A sheet of Hg3B2O6 (R-3c) (1 layer) was studied in HSE06@PBE, where its calculated direct band gap equals 5.172 eV.
A neutral Al vacancy in LaAlO3 (I4/mcm) (40-atom cell, from the pure elements) was studied in SevenNet-0 (machine-learned potential), where its ΔE_f equals 11.2 eV.
Within GGA-PBE, orthorhombic nickel monogermanide is found to have a near-Fermi-level density of states (DOS, window half-width ≈ 0.4 eV) of 0.346 states/eV per atom.
the hexagonal HfN2W(11-20) surface (P-6m2) (8.8 Å film) was studied in PET-OMat-S (machine-learned potential), where its surface energy per unit area equals 2.0 J/m2.